Calculated properties

gas-phase reaction GaMe2Br → GaMe2 + Br; a collision-limit estimate on r²SCAN-D4//PBE0-D3(BJ) (remark: not checked against measurements); upper limit of log10 k∞ (k∞ in s⁻¹) at 200 °C: -27.3; upper limit of log10 k∞ (k∞ in s⁻¹) at 300 °C: -19.7; upper limit of log10 k∞ (k∞ in s⁻¹) at 400 °C: -14.3
gas-phase reaction Zr(NMe2)4 → Zr(NMe2)3 + NMe2; a collision-limit estimate on CCSD(T)//PBE0-D3(BJ) (remark: not checked against measurements); upper limit of log10 k∞ (k∞ in s⁻¹) at 200 °C: -21.4; upper limit of log10 k∞ (k∞ in s⁻¹) at 300 °C: -14.2; upper limit of log10 k∞ (k∞ in s⁻¹) at 400 °C: -9.2
gas-phase reaction SiH3(NEtMe) → SiH2(NEtMe) + H; a collision-limit estimate on r²SCAN-D4//PBE0-D3(BJ) (remark: not checked against measurements); upper limit of log10 k∞ (k∞ in s⁻¹) at 200 °C: -22.0; upper limit of log10 k∞ (k∞ in s⁻¹) at 300 °C: -15.2; upper limit of log10 k∞ (k∞ in s⁻¹) at 400 °C: -10.5
gas-phase reaction In(SiH3)Cl2 → In(SiH3)Cl + Cl; a collision-limit estimate on r²SCAN-D4//PBE0-D3(BJ) (remark: not checked against measurements); upper limit of log10 k∞ (k∞ in s⁻¹) at 200 °C: -24.0; upper limit of log10 k∞ (k∞ in s⁻¹) at 300 °C: -16.7; upper limit of log10 k∞ (k∞ in s⁻¹) at 400 °C: -11.6
gas-phase reaction PHMe2 → PMe2 + H; a collision-limit estimate on CCSD(T)//PBE0-D3(BJ) (remark: not checked against measurements); upper limit of log10 k∞ (k∞ in s⁻¹) at 200 °C: -20.2; upper limit of log10 k∞ (k∞ in s⁻¹) at 300 °C: -13.8; upper limit of log10 k∞ (k∞ in s⁻¹) at 400 °C: -9.2
gas-phase reaction AsF2 → AsF + F; a collision-limit estimate on ωB97M(2)//PBE0-D3(BJ) (remark: not checked against measurements); upper limit of log10 k∞ (k∞ in s⁻¹) at 200 °C: -32.9; upper limit of log10 k∞ (k∞ in s⁻¹) at 300 °C: -24.3; upper limit of log10 k∞ (k∞ in s⁻¹) at 400 °C: -18.3
gas-phase reaction GeH3(vinyl) → GeH3 + vinyl; a collision-limit estimate on r²SCAN-D4//PBE0-D3(BJ) (remark: not checked against measurements); upper limit of log10 k∞ (k∞ in s⁻¹) at 200 °C: -17.9; upper limit of log10 k∞ (k∞ in s⁻¹) at 300 °C: -11.6; upper limit of log10 k∞ (k∞ in s⁻¹) at 400 °C: -7.1
gas-phase reaction AlEt → Al + Et; a collision-limit estimate on ωB97M(2)//PBE0-D3(BJ) (remark: not checked against measurements); upper limit of log10 k∞ (k∞ in s⁻¹) at 200 °C: -13.7; upper limit of log10 k∞ (k∞ in s⁻¹) at 300 °C: -8.3; upper limit of log10 k∞ (k∞ in s⁻¹) at 400 °C: -4.6